DFT results

Crystal; Symmetry; Theory; Result
Sr2PtAu; P2_1/m; r2SCAN; "unscreened Drude plasma energy 3.99 eV; lowest bare plasma energy over all polarisations 3.14 eV; lowest bulk plasmon energy 1.19 eV; transparency window width above the plasmon energy 0.00 eV; solar absorptance of an opaque sample 54 %; luminous transmittance of a 10 nm thick film 36 %"
MoCrSi4; C2/m; r2SCAN; "unscreened Drude plasma energy 1.68 eV; lowest bare plasma energy over all polarisations 1.53 eV; interband transition threshold 0.36 eV; solar absorptance of an opaque sample 55 %; luminous transmittance of a 10 nm thick film 26 %; width of the energy range where the principal components of Re ε differ in sign 0.00 eV"
Y2Ir4ZnGa3; P-4m2; r2SCAN; "unscreened Drude plasma energy 3.77 eV; lowest bare plasma energy over all polarisations 3.03 eV; lowest bulk plasmon energy 14.39 eV; solar absorptance of an opaque sample 42 %; luminous transmittance of a 10 nm thick film 21 %; width of the energy range where the principal components of Re ε differ in sign 0.00 eV"
ScVB3; Cmcm; r2SCAN; "unscreened Drude plasma energy 4.08 eV; lowest bare plasma energy over all polarisations 3.13 eV; lowest bulk plasmon energy 21.40 eV; solar absorptance of an opaque sample 48 %; luminous transmittance of a 10 nm thick film 26 %; width of the energy range where the principal components of Re ε differ in sign 0.00 eV"
Y2Ga2Sn; P4/mbm; r2SCAN; "unscreened Drude plasma energy 2.99 eV; lowest bare plasma energy over all polarisations 2.80 eV; lowest bulk plasmon energy 14.02 eV; solar absorptance of an opaque sample 41 %; luminous transmittance of a 10 nm thick film 18 %; width of the energy range where the principal components of Re ε differ in sign 0.00 eV"
eta-W3Ni3C; -; r2SCAN; "unscreened Drude plasma energy 1.99 eV; localized surface plasmon resonance quality factor −ε1/ε2 at 633 nm 0.24; solar absorptance of an opaque sample 36 %; luminous transmittance of a 10 nm thick film 16 %; avg. Im ε_inter for λ from 800 to 2500 nm 57"
Hf2RhPd5; Pbam; r2SCAN; "unscreened Drude plasma energy 3.71 eV; lowest bare plasma energy over all polarisations 3.54 eV; lowest bulk plasmon energy 9.81 eV; solar absorptance of an opaque sample 47 %; luminous transmittance of a 10 nm thick film 11 %; width of the energy range where the principal components of Re ε differ in sign 0.00 eV"
W5Mo; Cmmm; r2SCAN; "unscreened Drude plasma energy 7.22 eV; lowest bare plasma energy over all polarisations 7.10 eV; lowest bulk plasmon energy 15.73 eV; solar absorptance of an opaque sample 38 %; luminous transmittance of a 10 nm thick film 17 %; width of the energy range where the principal components of Re ε differ in sign 0.00 eV"